DFT results

[transition-state theory with Eckart tunneling on ωB97M-V//ωB97X-D3(BJ)] ligand-exchange pathway from SiH(CH3)3 + Zn(C2H5)2 to Si(CH2CH3)(CH3)3 + ZnH(C2H5) in the gas phase (remark: not checked against measurements): log10 of the rate constant in cm³ molecule⁻¹ s⁻¹ (100 °C, high-pressure limit) = -35.6, log10 of the rate constant in cm³ molecule⁻¹ s⁻¹ (200 °C, high-pressure limit) = -31.4, log10 of the rate constant in cm³ molecule⁻¹ s⁻¹ (300 °C, high-pressure limit) = -28.6, log10 of the rate constant in cm³ molecule⁻¹ s⁻¹ (400 °C, high-pressure limit) = -26.6
[transition-state theory with Eckart tunneling on r2SCAN-D4//ωB97X-D3(BJ)] the gas-phase reaction Hf(CH3O)3Cp + cyclo[NHSiH2NHSiH2] → Hf(NHSiH2NHSiH2(cyclo[CHCHCHCHCH]))(CH3O)3, second reactant: a molecular model of a silazane ring of two Si; surface modeled: silicon nitride (remark: not checked against measurements; another of the model's groups binds in the highest saddle, which may lie too low; a structure keeps a stray imaginary mode): log10 of the rate constant in cm³ molecule⁻¹ s⁻¹ (100 °C, high-pressure limit) = -24.0, log10 of the rate constant in cm³ molecule⁻¹ s⁻¹ (200 °C, high-pressure limit) = -22.4, log10 of the rate constant in cm³ molecule⁻¹ s⁻¹ (300 °C, high-pressure limit) = -21.3, log10 of the rate constant in cm³ molecule⁻¹ s⁻¹ (400 °C, high-pressure limit) = -20.5
[transition-state theory with Eckart tunneling on PBE0-D3(BJ)//ωB97X-D3(BJ)] bimolecular gas-phase abstraction step OH + Zn(CH3)2 → H2O + Zn(CH2)(CH3) (remark: overstated, as the saddle lies below the reactants): log10 of the rate constant in cm³ molecule⁻¹ s⁻¹ (100 °C, high-pressure limit) = -9.4, log10 of the rate constant in cm³ molecule⁻¹ s⁻¹ (200 °C, high-pressure limit) = -9.7, log10 of the rate constant in cm³ molecule⁻¹ s⁻¹ (300 °C, high-pressure limit) = -10.0, log10 of the rate constant in cm³ molecule⁻¹ s⁻¹ (400 °C, high-pressure limit) = -10.1
[transition-state theory with Eckart tunneling on ωB97M-V//ωB97X-D3(BJ)] ligand-exchange pathway from RhCl3 + BH3 to RhHCl2 + BH2Cl in the gas phase (remark: not checked against measurements; in ωB97M-V at 300 °C it's limited by collisions, so only an upper bound; a ground state's spin is unsure; part of the path wasn't followed, so the barrier may be higher; needs a change of spin, so may be far slower; overstated, as the saddle lies below the reactants): log10 of the rate constant in cm³ molecule⁻¹ s⁻¹ (100 °C, singlet path, high-pressure limit) = -9.2, log10 of the rate constant in cm³ molecule⁻¹ s⁻¹ (200 °C, singlet path, high-pressure limit) = -9.2, log10 of the rate constant in cm³ molecule⁻¹ s⁻¹ (300 °C, singlet path, high-pressure limit) = -9.1, log10 of the rate constant in cm³ molecule⁻¹ s⁻¹ (400 °C, singlet path, high-pressure limit) = -9.1
[transition-state theory with Eckart tunneling on r2SCAN-D4//ωB97X-D3(BJ)] the gas-phase ligand exchange BBr3 + AlH3 → BHBr2 + AlH2Br (remark: not checked against measurements; in ωB97M-V at 300 °C it's limited by collisions, so only an upper bound; overstated, as the saddle lies below the reactants): log10 of the rate constant in cm³ molecule⁻¹ s⁻¹ (100 °C, high-pressure limit) = -9.4, log10 of the rate constant in cm³ molecule⁻¹ s⁻¹ (200 °C, high-pressure limit) = -9.3, log10 of the rate constant in cm³ molecule⁻¹ s⁻¹ (300 °C, high-pressure limit) = -9.3, log10 of the rate constant in cm³ molecule⁻¹ s⁻¹ (400 °C, high-pressure limit) = -9.2
[transition-state theory with Eckart tunneling on ωB97M-V//ωB97X-D3(BJ)] the gas-phase abstraction NbF5 + CH3 → NbF4 + CH3F (remark: not checked against measurements): log10 of the rate constant in cm³ molecule⁻¹ s⁻¹ (100 °C, high-pressure limit) = -27.0, log10 of the rate constant in cm³ molecule⁻¹ s⁻¹ (200 °C, high-pressure limit) = -23.9, log10 of the rate constant in cm³ molecule⁻¹ s⁻¹ (300 °C, high-pressure limit) = -21.9, log10 of the rate constant in cm³ molecule⁻¹ s⁻¹ (400 °C, high-pressure limit) = -20.5
[transition-state theory with Eckart tunneling on ωB97M-V//ωB97X-D3(BJ)] gas-phase reaction HfCl4 + Si(OH)(OSiH3)3 → Hf(OH)Cl3 + SiCl(OSiH3)3, second reactant: a molecular model of a lone silanol; surface modeled: silica (remark: not checked against measurements; another of the model's groups binds in the highest saddle, which may lie too low; overstated, as the saddle lies below the reactants): log10 of the rate constant in cm³ molecule⁻¹ s⁻¹ (100 °C, high-pressure limit) = -18.9, log10 of the rate constant in cm³ molecule⁻¹ s⁻¹ (200 °C, high-pressure limit) = -18.5, log10 of the rate constant in cm³ molecule⁻¹ s⁻¹ (300 °C, high-pressure limit) = -18.2, log10 of the rate constant in cm³ molecule⁻¹ s⁻¹ (400 °C, high-pressure limit) = -18.0
[transition-state theory with Eckart tunneling on r2SCAN-D4//ωB97X-D3(BJ)] protolytic cleavage of a ligand from TiF4 by CH3CH(CH3)OH yielding Ti(CH3CH(CH3)O)F3 and HF in the gas phase (remark: the same calculation in ωB97M-V missed its lab check on rates): log10 of the rate constant in cm³ molecule⁻¹ s⁻¹ (100 °C, high-pressure limit) = -15.4, log10 of the rate constant in cm³ molecule⁻¹ s⁻¹ (200 °C, high-pressure limit) = -15.3, log10 of the rate constant in cm³ molecule⁻¹ s⁻¹ (300 °C, high-pressure limit) = -15.2, log10 of the rate constant in cm³ molecule⁻¹ s⁻¹ (400 °C, high-pressure limit) = -15.1
[transition-state theory with Eckart tunneling on r2SCAN-D4//ωB97X-D3(BJ)] gas-phase reaction CH3C(O)OH + Si(OH)(OSiH3)3 → H2O + Si(OSiH3)3(OC(O)(CH3)), second reactant: a molecular model of a lone silanol; surface modeled: silica (remark: not checked against measurements): log10 of the rate constant in cm³ molecule⁻¹ s⁻¹ (100 °C, high-pressure limit) = -21.1, log10 of the rate constant in cm³ molecule⁻¹ s⁻¹ (200 °C, high-pressure limit) = -20.3, log10 of the rate constant in cm³ molecule⁻¹ s⁻¹ (300 °C, high-pressure limit) = -19.8, log10 of the rate constant in cm³ molecule⁻¹ s⁻¹ (400 °C, high-pressure limit) = -19.4
[transition-state theory with Eckart tunneling on PW6B95-D3(BJ)//ωB97X-D3(BJ) (ωB97X-V for some structures)] the gas-phase oxidative addition Ru(PhEt) + CH3OH → RuH(CH3O)(PhEt), PhEt: ethylbenzene (remark: the same calculation in ωB97M-V missed its lab check on rates; needs a change of spin, so may be far slower; may be far slower at low pressure): log10 of the rate constant in cm³ molecule⁻¹ s⁻¹ (100 °C, singlet path, high-pressure limit) = -15.6, log10 of the rate constant in cm³ molecule⁻¹ s⁻¹ (200 °C, singlet path, high-pressure limit) = -15.6, log10 of the rate constant in cm³ molecule⁻¹ s⁻¹ (300 °C, singlet path, high-pressure limit) = -15.6, log10 of the rate constant in cm³ molecule⁻¹ s⁻¹ (400 °C, singlet path, high-pressure limit) = -15.5
[transition-state theory with Eckart tunneling on PBE0-D3(BJ)//ωB97X-D3(BJ)] gas-phase reaction H2O + Si(NH2)(OSiH3)3 → NH3 + Si(OH)(OSiH3)3, second reactant: a molecular model of an amino group on oxide; surface modeled: silicon oxynitride (remark: not checked against measurements): log10 of the rate constant in cm³ molecule⁻¹ s⁻¹ (100 °C, high-pressure limit) = -27.6, log10 of the rate constant in cm³ molecule⁻¹ s⁻¹ (200 °C, high-pressure limit) = -25.0, log10 of the rate constant in cm³ molecule⁻¹ s⁻¹ (300 °C, high-pressure limit) = -23.2, log10 of the rate constant in cm³ molecule⁻¹ s⁻¹ (400 °C, high-pressure limit) = -22.0
[transition-state theory with Eckart tunneling on PW6B95-D3(BJ)//ωB97X-D3(BJ)] gas-phase reaction WF6 + Si(NH2)(OSiH3)3 → W(NHSi(OSiH3)3)F5 + HF, second reactant: a molecular model of an amino group on oxide; surface modeled: silicon oxynitride (remark: not checked against measurements): log10 of the rate constant in cm³ molecule⁻¹ s⁻¹ (100 °C, high-pressure limit) = -28.4, log10 of the rate constant in cm³ molecule⁻¹ s⁻¹ (200 °C, high-pressure limit) = -25.9, log10 of the rate constant in cm³ molecule⁻¹ s⁻¹ (300 °C, high-pressure limit) = -24.2, log10 of the rate constant in cm³ molecule⁻¹ s⁻¹ (400 °C, high-pressure limit) = -23.1
[transition-state theory with Eckart tunneling on PBE0-D3(BJ)//ωB97X-D3(BJ)] reaction of TiCl4 with CH3OH to form Ti(CH3O)Cl3 and HCl in the gas phase (remark: the same calculation in ωB97M-V missed its lab check on rates): log10 of the rate constant in cm³ molecule⁻¹ s⁻¹ (100 °C, high-pressure limit) = -15.6, log10 of the rate constant in cm³ molecule⁻¹ s⁻¹ (200 °C, high-pressure limit) = -15.2, log10 of the rate constant in cm³ molecule⁻¹ s⁻¹ (300 °C, high-pressure limit) = -14.9, log10 of the rate constant in cm³ molecule⁻¹ s⁻¹ (400 °C, high-pressure limit) = -14.6
[transition-state theory with Eckart tunneling on PBE0-D3(BJ)//ωB97X-D3(BJ) (ωB97X-V for some structures)] gas-phase protolysis Ru(C2H5)Cp(CO)2 + HCl → Ru(C2H5)Cl(CO)2 + CpH (remark: the same calculation in ωB97M-V missed its lab check on rates; part of the path wasn't followed, so the barrier may be higher; a lower saddle may exist): log10 of the rate constant in cm³ molecule⁻¹ s⁻¹ (100 °C, high-pressure limit) = -29.0, log10 of the rate constant in cm³ molecule⁻¹ s⁻¹ (200 °C, high-pressure limit) = -25.6, log10 of the rate constant in cm³ molecule⁻¹ s⁻¹ (300 °C, high-pressure limit) = -23.4, log10 of the rate constant in cm³ molecule⁻¹ s⁻¹ (400 °C, high-pressure limit) = -21.8
[transition-state theory with Eckart tunneling on PBE0-D3(BJ)//ωB97X-D3(BJ)] gas-phase reaction Hf(CH3O)(MeCp)2(CH3) + cyclo[NHSiH2NHSiH2] → Hf(NHSiH2NHSiH2CH3)(CH3O)(MeCp)2, second reactant: a molecular model of a silazane ring of two Si; surface modeled: silicon nitride (remark: not checked against measurements; a structure keeps a stray imaginary mode): log10 of the rate constant in cm³ molecule⁻¹ s⁻¹ (100 °C, high-pressure limit) = -25.9, log10 of the rate constant in cm³ molecule⁻¹ s⁻¹ (200 °C, high-pressure limit) = -24.0, log10 of the rate constant in cm³ molecule⁻¹ s⁻¹ (300 °C, high-pressure limit) = -22.7, log10 of the rate constant in cm³ molecule⁻¹ s⁻¹ (400 °C, high-pressure limit) = -21.8
[transition-state theory with Eckart tunneling on PBE0-D3(BJ)//ωB97X-D3(BJ)] gas-phase metathesis of Rh(CH2CHCH2)3 with SiH3N(CH3)2 yielding Rh(CH2CHCH2)2(N(CH3)2) and SiH3CH2CHCH2 (remark: not checked against measurements): log10 of the rate constant in cm³ molecule⁻¹ s⁻¹ (100 °C, high-pressure limit) = -34.9, log10 of the rate constant in cm³ molecule⁻¹ s⁻¹ (200 °C, high-pressure limit) = -31.2, log10 of the rate constant in cm³ molecule⁻¹ s⁻¹ (300 °C, high-pressure limit) = -28.8, log10 of the rate constant in cm³ molecule⁻¹ s⁻¹ (400 °C, high-pressure limit) = -27.0
[transition-state theory with Eckart tunneling on PBE0-D3(BJ)//ωB97X-D3(BJ)] gas-phase reaction Mo(CO)5 + B(OH)(OSiH3)2 → MoH(OB(OSiH3)2)(CO)5, second reactant: a molecular model of boron's hydroxyl; surface modeled: silica (remark: not checked against measurements): log10 of the rate constant in cm³ molecule⁻¹ s⁻¹ (100 °C, high-pressure limit) = -27.0, log10 of the rate constant in cm³ molecule⁻¹ s⁻¹ (200 °C, high-pressure limit) = -24.6, log10 of the rate constant in cm³ molecule⁻¹ s⁻¹ (300 °C, high-pressure limit) = -23.0, log10 of the rate constant in cm³ molecule⁻¹ s⁻¹ (400 °C, high-pressure limit) = -21.8
[transition-state theory with Eckart tunneling on PBE0-D3(BJ)//ωB97X-D3(BJ)] the gas-phase oxidative addition IrCp(CO) + CH4 → IrH(CH3)Cp(CO) (remark: the same calculation in ωB97M-V missed its lab check on rates; needs a change of spin, so may be far slower; may be far slower at low pressure; a path in another spin may be far faster; strong spin-orbit coupling is left out): log10 of the rate constant in cm³ molecule⁻¹ s⁻¹ (100 °C, triplet path, high-pressure limit) = -31.0, log10 of the rate constant in cm³ molecule⁻¹ s⁻¹ (200 °C, triplet path, high-pressure limit) = -27.0, log10 of the rate constant in cm³ molecule⁻¹ s⁻¹ (300 °C, triplet path, high-pressure limit) = -24.3, log10 of the rate constant in cm³ molecule⁻¹ s⁻¹ (400 °C, triplet path, high-pressure limit) = -22.4
[transition-state theory with Eckart tunneling on r2SCAN-D4//ωB97X-D3(BJ)] reaction of Al(CH3)2Cl with HCl to form Al(CH3)Cl2 and CH4 in the gas phase (remark: the same calculation in ωB97M-V missed its lab check on rates): log10 of the rate constant in cm³ molecule⁻¹ s⁻¹ (100 °C, high-pressure limit) = -11.9, log10 of the rate constant in cm³ molecule⁻¹ s⁻¹ (200 °C, high-pressure limit) = -12.1, log10 of the rate constant in cm³ molecule⁻¹ s⁻¹ (300 °C, high-pressure limit) = -12.2, log10 of the rate constant in cm³ molecule⁻¹ s⁻¹ (400 °C, high-pressure limit) = -12.3
[transition-state theory with Eckart tunneling on PW6B95-D3(BJ)//ωB97X-D3(BJ)] reaction of Ir(CH2CHCH2)(CO)3 with CH3OH to form Ir(CH3O)(CO)3 and CH3CHCH2 in the gas phase (remark: the same calculation in ωB97M-V missed its lab check on rates): log10 of the rate constant in cm³ molecule⁻¹ s⁻¹ (100 °C, high-pressure limit) = -25.9, log10 of the rate constant in cm³ molecule⁻¹ s⁻¹ (200 °C, high-pressure limit) = -23.6, log10 of the rate constant in cm³ molecule⁻¹ s⁻¹ (300 °C, high-pressure limit) = -22.0, log10 of the rate constant in cm³ molecule⁻¹ s⁻¹ (400 °C, high-pressure limit) = -20.9
[transition-state theory with Eckart tunneling on PBE0-D3(BJ)//ωB97X-D3(BJ)] gas-phase abstraction reaction of H atoms with Ga(CH3)3 to give Ga(CH2)(CH3)2 and H2: log10 of the rate constant in cm³ molecule⁻¹ s⁻¹ (100 °C, high-pressure limit) = -12.9, log10 of the rate constant in cm³ molecule⁻¹ s⁻¹ (200 °C, high-pressure limit) = -12.4, log10 of the rate constant in cm³ molecule⁻¹ s⁻¹ (300 °C, high-pressure limit) = -12.0, log10 of the rate constant in cm³ molecule⁻¹ s⁻¹ (400 °C, high-pressure limit) = -11.7
[transition-state theory with Eckart tunneling on PW6B95-D3(BJ)//ωB97X-D3(BJ)] the gas-phase reaction Ti(N(CH3)2)4 + cyclo[NHSiH2NHSiH2] → Ti(cyclo[NSiH2NHSiH2])(N(CH3)2)3 + HN(CH3)2, second reactant: a molecular model of a silazane ring of two Si; surface modeled: silicon nitride (remark: not checked against measurements; a structure keeps a stray imaginary mode): log10 of the rate constant in cm³ molecule⁻¹ s⁻¹ (100 °C, high-pressure limit) = -20.6, log10 of the rate constant in cm³ molecule⁻¹ s⁻¹ (200 °C, high-pressure limit) = -19.7, log10 of the rate constant in cm³ molecule⁻¹ s⁻¹ (300 °C, high-pressure limit) = -19.0, log10 of the rate constant in cm³ molecule⁻¹ s⁻¹ (400 °C, high-pressure limit) = -18.5
[transition-state theory with Eckart tunneling on r2SCAN-D4//ωB97X-D3(BJ)] the gas-phase silylation Zn(C2H5)2 + SiH4 → Zn(C2H5)(SiH3) + C2H6 (remark: not checked against measurements): log10 of the rate constant in cm³ molecule⁻¹ s⁻¹ (100 °C, high-pressure limit) = -31.8, log10 of the rate constant in cm³ molecule⁻¹ s⁻¹ (200 °C, high-pressure limit) = -27.9, log10 of the rate constant in cm³ molecule⁻¹ s⁻¹ (300 °C, high-pressure limit) = -25.3, log10 of the rate constant in cm³ molecule⁻¹ s⁻¹ (400 °C, high-pressure limit) = -23.4
[transition-state theory with Eckart tunneling on ωB97M-V//ωB97X-D3(BJ)] the gas-phase ligand exchange MoF6 + Al(CH3)2Cl → MoClF5 + Al(CH3)2F (remark: not checked against measurements): log10 of the rate constant in cm³ molecule⁻¹ s⁻¹ (100 °C, high-pressure limit) = -17.1, log10 of the rate constant in cm³ molecule⁻¹ s⁻¹ (200 °C, high-pressure limit) = -16.6, log10 of the rate constant in cm³ molecule⁻¹ s⁻¹ (300 °C, high-pressure limit) = -16.2, log10 of the rate constant in cm³ molecule⁻¹ s⁻¹ (400 °C, high-pressure limit) = -15.9